rhombohedral MnPbNa<sub>2</sub>Br<sub>6</sub> (R3), neutral Br vacancy (V<sub>Br</sub>) (site 1 of 2), supercell size: 30 atoms by hybrid DFT (HSE06) → calculated width of the largest electronic gap close to E<sub>F</sub> 2.304 eV, calculated E<sub>LUMO</sub> − E<sub>HOMO</sub> 1.281 eV, net spin magnetization integrated over the cell 14 μ_B, highest spin magnetic moment among all atomic sites 4.661 μ_B
trigonal PoSbBr (P3m1), atomically thin sheet, 3-layer-thick film by rVV10 → cleavage energy 0.69 J/m2